Relaxed structures from a DFT study of interstitial H near the interface of SiO2 on GaN(1-100)

They can include metastable forms and reference structures, such as a clean host or a free molecule. Learned potentials proposed many of the starting structures, and made any amorphous part.

A periodic cell (Ga160H9N160O140Si70, charge +1), relaxed in HSE06:
539
Lattice="12.7344 10.3688 0 -12.7344 10.3688 0 -0.7418 0.9081 25.2844" pbc="T T T"
N -1.838 4.706 0.423
N -1.842 15.071 0.428
Ga -1.829 2.73 0.599
N 4.571 4.839 0.632
Ga 1.392 8.041 0.613
N -11.273 10.041 0.608
N 1.462 10.03 0.606
Ga -1.83 13.097 0.603
N 4.575 15.202 0.632
Ga 1.393 18.418 0.605
Ga 1.403 2.799 0.699
N -5.019 4.611 0.703
N 1.395 4.75 0.682
Ga -1.803 7.937 0.662
Ga -4.998 8.018 0.701
Ga 7.738 8.018 0.707
N -1.884 9.891 0.652
N 10.851 9.89 0.655
Ga 1.405 13.159 0.687
N -5.023 14.984 0.712
N 1.396 15.113 0.673
Ga -1.802 18.305 0.661
Ga -8.184 8.054 0.802
Ga 4.549 8.057 0.812
N -8.114 10.011 0.831
N 4.62 10.011 0.834
Ga -8.143 13.25 0.809
Ga 4.593 13.244 0.805
N -5.039 9.988 0.909
N 7.697 9.986 0.913
Ga -5.004 13.067 0.945
Ga 7.731 13.065 0.945
Ga -0.216 0.241 1.503
Ga -3.396 5.364 1.548
Ga -0.252 5.425 1.48
Ga -0.214 10.606 1.5
Ga -0.249 15.793 1.475
N -0.225 2.19 1.581
Ga 2.967 5.48 1.602
N -3.393 7.313 1.631
N -0.186 7.377 1.596
N -0.223 12.556 1.577
Ga -3.397 15.733 1.555
Ga 2.969 15.847 1.594
N -3.391 17.68 1.635
N -0.182 17.746 1.59
Ga -6.564 5.424 1.653
Ga 6.165 5.427 1.659
N -6.577 7.367 1.687
N 2.919 7.421 1.681
N 6.157 7.369 1.693
Ga -3.389 10.582 1.726
Ga 2.985 10.649 1.695
Ga 9.346 10.582 1.727
Ga -9.748 10.651 1.695
N -3.333 12.526 1.729
N 9.404 12.526 1.728
N -9.752 12.602 1.691
N 2.981 12.599 1.686
N 2.919 17.79 1.671
Ga -6.589 10.636 1.839
Ga 6.146 10.636 1.841
N -6.622 12.576 1.837
N 6.112 12.574 1.837
Ga -0.224 2.824 3.42
N -3.385 4.775 3.421
N -0.227 4.786 3.358
N 2.973 4.81 3.443
Ga -0.201 8.006 3.43
N -0.205 9.971 3.379
Ga -0.222 13.191 3.416
N -3.387 15.143 3.426
N -0.229 15.154 3.353
N 2.973 15.178 3.434
Ga -0.201 18.376 3.425
N -0.207 20.341 3.38
Ga -3.363 2.822 3.522
Ga 2.968 2.854 3.508
Ga -9.792 8.023 3.499
Ga -6.576 7.997 3.523
Ga -3.383 7.97 3.468
Ga 2.942 8.024 3.508
Ga 6.158 7.999 3.529
Ga 9.351 7.971 3.47
N -3.382 9.929 3.527
N 9.351 9.929 3.53
N -9.768 9.981 3.502
N 2.967 9.981 3.504
Ga -3.363 13.19 3.523
Ga 2.968 13.222 3.503
N -6.583 15.17 3.5
N 6.154 15.17 3.495
N -6.586 9.948 3.612
N 6.148 9.948 3.615
Ga -6.585 13.22 3.61
Ga 6.149 13.22 3.609
Ga -1.788 5.419 4.349
Ga 1.354 5.428 4.347
Ga -1.787 15.788 4.347
Ga 1.354 15.796 4.338
N -1.773 2.18 4.414
N 1.357 2.206 4.384
Ga -4.965 5.42 4.39
Ga 4.547 5.442 4.407
N -8.195 7.386 4.424
N -4.971 7.365 4.421
N -1.777 7.368 4.391
N 1.357 7.379 4.42
N 4.54 7.386 4.431
N 7.763 7.365 4.425
Ga -11.382 10.618 4.371
Ga -1.77 10.591 4.38
Ga 1.354 10.617 4.373
Ga 10.963 10.591 4.382
N -1.772 12.548 4.411
N -4.959 12.555 4.45
N 1.358 12.573 4.381
N 7.775 12.555 4.45
Ga -4.967 15.79 4.394
Ga 4.548 15.81 4.399
N -1.776 17.737 4.39
N 1.357 17.748 4.412
Ga -8.195 10.614 4.457
Ga -4.964 10.595 4.452
Ga 4.54 10.615 4.46
Ga 7.77 10.596 4.455
N -8.196 12.57 4.462
N 4.537 12.57 4.46
Ga -1.793 2.829 6.237
Ga 1.363 2.835 6.22
N -4.971 4.784 6.233
N -1.794 4.785 6.204
N 1.369 4.791 6.203
N 4.56 4.794 6.247
Ga -1.777 8.006 6.232
N -11.366 9.973 6.214
N -1.78 9.961 6.224
N 1.371 9.972 6.216
N 10.951 9.962 6.226
Ga -1.79 13.196 6.234
Ga 1.366 13.202 6.216
N -4.973 15.153 6.238
N -1.796 15.153 6.201
N 1.367 15.159 6.191
N 4.56 15.163 6.239
Ga -1.778 18.377 6.231
Ga 1.372 18.386 6.246
Ga -8.188 8.015 6.263
Ga -4.975 8.007 6.255
Ga 1.373 8.016 6.253
Ga 4.547 8.016 6.27
Ga 7.759 8.009 6.259
N -8.189 9.967 6.275
N -4.974 9.96 6.276
N 4.547 9.966 6.278
N 7.759 9.96 6.28
Ga -8.181 13.209 6.274
Ga -4.966 13.198 6.27
Ga 4.554 13.209 6.273
Ga 7.767 13.199 6.271
Ga -0.215 5.425 7.148
Ga 2.956 5.431 7.148
N 2.951 12.563 7.149
Ga -3.376 15.789 7.149
Ga -0.213 15.794 7.14
Ga 2.953 15.8 7.134
Ga 6.166 15.794 7.148
N -0.214 2.191 7.157
Ga -3.376 5.419 7.152
N -6.585 7.376 7.165
N -3.367 7.371 7.155
N -0.197 7.377 7.205
N 2.955 7.382 7.21
N 6.149 7.375 7.173
Ga -9.787 10.608 7.158
Ga -6.583 10.604 7.156
Ga -3.368 10.602 7.152
Ga -0.203 10.603 7.154
Ga 2.95 10.607 7.164
Ga 6.151 10.606 7.163
Ga 9.363 10.604 7.156
N -9.783 12.564 7.15
N -6.57 12.563 7.166
N -3.375 12.559 7.181
N -0.212 12.559 7.154
N 6.163 12.563 7.167
N 9.357 12.56 7.184
Ga -6.57 15.795 7.154
N -3.368 17.74 7.157
N -0.198 17.746 7.2
N 2.953 17.752 7.199
Ga -0.206 20.973 7.154
Ga -0.224 2.836 8.978
N -3.379 4.784 8.997
N -0.216 4.793 8.996
N 2.967 4.793 8.992
Ga -6.589 8.011 8.999
Ga -3.361 8.012 8.981
Ga 6.144 8.014 9.006
N -9.78 9.969 8.989
N -6.588 9.964 8.981
N -3.376 9.97 8.986
N -0.2 9.963 8.99
N 2.96 9.967 8.995
N 6.146 9.963 8.988
N 9.353 9.971 8.991
Ga -9.775 13.203 8.967
Ga -6.566 13.205 8.988
Ga -3.385 13.2 9.014
Ga -0.217 13.202 8.975
Ga 2.963 13.204 8.967
Ga 6.166 13.208 8.992
Ga 9.343 13.203 9.019
N -6.562 15.158 9.001
N -3.379 15.151 8.998
N -0.215 15.16 8.985
N 2.956 15.162 8.97
N 6.173 15.161 8.991
Ga -3.362 18.386 8.982
Ga -0.178 18.386 9.048
N -0.205 20.334 8.989
Ga -0.178 8.015 9.053
Ga 2.96 8.022 9.061
Ga 2.957 18.391 9.05
N -1.8 2.202 9.94
N 1.369 2.178 9.861
Ga -4.964 5.403 9.933
Ga -1.804 5.412 9.949
Ga 4.571 5.435 9.896
Ga 1.373 5.455 9.909
N -4.968 7.357 9.856
N -1.78 7.366 9.949
N 7.767 7.356 9.861
Ga -11.357 10.58 9.93
Ga -8.184 10.588 9.896
Ga -4.992 10.617 9.861
Ga -1.783 10.605 9.901
Ga 1.383 10.58 9.933
Ga 4.553 10.593 9.91
Ga 7.738 10.626 9.872
Ga 10.946 10.612 9.904
N 1.372 12.545 9.862
N -8.165 12.552 9.867
N -4.99 12.576 9.949
N -1.795 12.567 9.936
N 4.567 12.553 9.87
Ga -4.963 15.775 9.925
Ga -1.795 15.783 9.934
Ga 1.374 15.822 9.902
Ga 4.56 15.806 9.87
N -1.779 17.736 9.946
N -8.184 7.389 9.973
N 4.554 7.383 9.991
N 7.741 12.58 9.953
N 1.403 7.399 10.082
N 1.401 17.768 10.075
Ga 1.368 2.872 11.632
Ga -4.958 8.027 11.637
Ga 7.775 8.042 11.637
Ga 1.382 13.238 11.636
N 1.369 4.835 11.723
N 4.592 4.791 11.725
N -8.206 9.957 11.719
N -5.008 9.977 11.662
N -1.78 9.953 11.719
N 4.536 9.957 11.733
N 7.72 9.981 11.674
N 10.948 9.959 11.721
Ga -8.189 13.204 11.656
Ga 4.555 13.214 11.668
N 1.364 15.201 11.714
N 4.564 15.171 11.676
Ga -1.797 2.851 11.774
N -4.945 4.778 11.797
N -1.828 4.799 11.805
Ga -8.16 8.018 11.833
Ga -1.776 8.004 11.767
Ga 4.58 8.025 11.847
N -11.351 9.935 11.757
N 1.389 9.934 11.76
Ga -5.004 13.193 11.797
Ga -1.782 13.213 11.766
Ga 7.714 13.204 11.813
N -4.941 15.137 11.801
N -1.816 15.163 11.79
Ga -1.768 18.385 11.76
Ga 1.409 8.017 12.008
Ga 1.413 18.382 12.002
N -9.788 12.6 12.514
N 2.95 12.595 12.524
N -0.165 2.152 12.614
N -6.483 7.337 12.603
N 6.262 7.321 12.612
N -3.413 7.425 12.647
Ga -6.598 10.518 12.639
Ga -3.403 10.573 12.578
Ga 9.326 10.584 12.59
N -3.388 12.511 12.633
N -0.16 12.518 12.618
N 9.338 12.516 12.64
Ga 6.149 15.745 12.649
Ga 2.988 15.779 12.647
N -3.407 17.797 12.636
Ga -0.216 5.375 12.745
Ga 2.982 5.42 12.654
Ga -0.198 10.545 12.689
Ga 6.136 10.548 12.668
Ga -9.778 10.612 12.709
Ga 2.963 10.614 12.721
N -6.637 12.498 12.723
N 6.092 12.509 12.728
Ga -6.56 15.738 12.669
Ga -0.203 15.742 12.741
Ga -3.371 15.831 12.749
Ga -0.204 20.92 12.688
Ga -3.393 5.441 12.817
N -0.241 7.328 12.902
N -0.242 17.696 12.898
N 3.111 7.367 13.105
N 3.102 17.74 13.09
H -3.346 12.771 13.617
H 9.366 12.788 13.622
Si -9.851 13.241 14.145
O 2.875 14.819 14.147
Si 0.033 2.773 14.241
O -0.175 4.353 14.247
O 2.942 4.455 14.157
Si -6.361 7.969 14.247
Si -3.519 8.187 14.249
O -6.636 9.541 14.179
O 6.1 9.524 14.185
O -3.578 9.781 14.181
O 9.158 9.765 14.182
H -9.845 10.302 14.197
H 2.881 10.279 14.204
Si 0.042 13.141 14.242
Si 2.895 13.235 14.163
O -0.213 14.717 14.249
O 5.987 14.779 14.178
Si -3.511 18.544 14.245
Si 6.379 7.959 14.251
O -0.23 9.618 14.265
Si -6.982 13.123 14.318
Si 5.756 13.21 14.332
O -6.54 14.701 14.275
O -0.239 19.987 14.261
Si -0.587 8.08 14.505
Si -0.583 18.449 14.501
O -3.285 5.041 14.598
O -3.286 15.481 14.563
O 1.507 2.322 14.778
O -8.471 12.732 14.807
O 1.506 12.686 14.794
O 4.271 12.729 14.82
O 5.225 7.041 14.931
O -7.525 7.084 14.933
Si 3.645 7.472 14.88
O -4.906 7.611 14.884
O 7.836 7.584 14.885
O -2.132 7.766 14.931
Si 3.634 17.855 14.865
O -2.127 18.114 14.935
O -1.081 1.946 15.059
O -1.078 12.317 15.064
O 6.664 12.529 15.444
H -5.606 14.776 15.381
O -6.148 12.433 15.497
O 0.155 7.38 15.746
O -9.052 8.919 15.661
O 3.73 8.901 15.676
O 0.176 17.761 15.739
O 2.851 6.451 15.839
O 2.847 16.822 15.816
Si -3.377 15.118 16.1
Si -3.383 4.722 16.171
O -4.983 14.526 16.207
O -4.836 4.135 16.53
O -2.534 13.837 16.531
Si -1.365 2.314 16.603
O -2.34 3.567 16.605
Si -1.412 12.687 16.587
Si -5.509 13.024 16.834
Si 7.256 13.077 16.839
O -4.443 11.918 17.154
O 8.232 11.856 17.163
O 0.038 2.712 17.281
O -3.141 5.891 17.257
Si -8.868 9.162 17.269
Si 3.904 9.16 17.284
O -0.097 13.254 17.302
O -3.285 16.144 17.319
Si 0.085 7.589 17.363
O -1.954 11.405 17.396
O 10.767 11.416 17.394
Si 2.794 16.777 17.444
Si 0.085 17.906 17.36
Si 2.764 6.421 17.469
O 0.414 9.158 17.554
O -10.007 10.26 17.617
O 2.804 10.3 17.619
O 0.33 19.474 17.652
O 1.224 6.582 17.923
O -9.106 7.703 17.94
O 1.25 16.925 17.908
O 3.604 7.713 17.962
O 5.286 9.608 18.015
O -7.489 9.663 17.984
O 3.395 5.099 18.142
O 6.272 13.322 18.078
O -6.316 13.481 18.117
O 3.445 15.463 18.11
O -1.291 17.514 18.085
O -1.267 7.313 18.175
Si -3.34 11.473 18.223
Si 9.364 11.463 18.198
Si 1.441 10.011 18.443
Si -11.328 9.946 18.501
Si -2.628 6.568 18.624
Si -2.657 16.873 18.639
Si 0.438 2.478 18.826
O 9.046 10.038 18.806
O -3.734 10.071 18.814
Si 0.421 12.926 18.802
O 0.777 11.371 18.941
O 1.678 3.405 19.133
O -3.803 7.555 19.125
O -11.948 11.298 19.077
O 1.683 13.828 19.056
O -3.787 17.9 19.131
Si 3.113 4.025 19.33
O 9.431 12.623 19.324
O -3.252 12.654 19.318
O -8.53 13.212 19.312
Si 3.11 14.446 19.334
Si -6.961 12.985 19.531
O 4.179 13.263 19.486
Si 5.625 9.844 19.611
Si -7.113 9.9 19.571
Si 5.752 12.942 19.55
O 1.834 9.078 19.676
O -6.632 11.436 19.743
O 1.871 19.345 19.681
O -0.766 2.936 19.775
Si -4.199 8.929 19.844
Si 8.564 8.921 19.845
O 6.01 11.389 19.845
O -2.304 5.647 19.938
O -0.723 13.324 19.851
O -2.325 15.959 19.948
O -5.817 9.019 20.026
O 6.951 8.997 20.047
Si -2.132 2.411 20.434
O 4.316 9.536 20.533
O -8.431 9.696 20.505
Si -2.101 12.777 20.462
O 3.163 4.662 20.801
Si 2.902 8.777 20.828
O -6.357 13.808 20.779
O 6.474 13.756 20.755
O 3.029 15.191 20.753
O 3.269 7.221 20.871
Si -9.784 8.844 20.856
O -1.845 11.277 20.954
O 10.878 11.3 20.978
O 3.463 17.715 20.994
O -4.563 5.356 21.163
O 5.477 5.853 21.228
O -3.329 9.121 21.21
O 9.434 9.102 21.211
O -4.576 15.703 21.176
O 5.47 16.116 21.212
Si -2.964 5.109 21.326
Si -2.979 15.448 21.353
O -2.635 3.528 21.475
Si 3.872 5.902 21.517
O -2.648 13.868 21.509
Si 3.888 16.288 21.534
Si 6.716 15.137 21.552
Si -6.055 15.187 21.571
O -0.69 8.985 21.786
Si -2.03 9.913 21.801
O -0.668 19.382 21.774
Si -2.02 20.294 21.802
O 2.049 9.126 22.143
O -10.67 9.217 22.139
O -2.383 5.78 22.715
O -2.391 16.135 22.724
Si 0.575 9.281 22.798
Si 0.585 19.692 22.792
O 3.484 5.819 23.095
O -12.43 10.903 23.126
O 0.317 10.868 23.12
O 3.485 16.153 23.106
O 6.73 15.045 23.174
O -6.049 15.066 23.186
O -2.215 10.436 23.309
O 10.52 10.418 23.32
O -4.526 11.045 23.836
O 8.21 11.044 23.838
O -7.309 11.079 23.895
O 5.427 11.068 23.899
O -10.11 11.274 23.858
O 2.629 11.253 23.853
O -4.459 6.613 23.961
O -4.464 16.974 23.96
Si -2.854 6.472 24.113
O -7.103 6.805 24.125
O 5.626 6.83 24.147
Si -2.859 16.834 24.122
O 0.562 18.823 24.147
O 0.546 8.427 24.162
Si -5.826 5.854 24.258
Si -2.995 11.406 24.297
Si 9.743 11.403 24.297
Si -11.641 11.673 24.274
Si 1.097 11.65 24.267
Si -5.839 16.237 24.274
O -2.644 2.595 24.374
O 0.789 2.866 24.38
Si 4.035 6.629 24.372
O -2.293 7.929 24.382
O -2.65 12.968 24.376
O 0.786 13.211 24.372
Si 4.041 16.982 24.368
O -2.292 18.289 24.385
O -9.251 8.092 24.522
O 3.471 8.103 24.531
H -5.705 8.731 24.47
H 7.045 8.73 24.477
Si -8.706 11.676 24.511
Si 4.029 11.666 24.509
Si -5.877 11.541 24.553
Si 6.858 11.536 24.555
O -8.656 13.268 24.553
O 4.07 13.258 24.55
O -5.782 13.113 24.666
O 6.943 13.107 24.67
H 0.684 5.992 25.001
H 0.685 16.356 24.992
